Simulation summary

Within PBE, LiNiO2 (C2/m) is found to have a d_min(Ni–any atom) of 1.908 Å.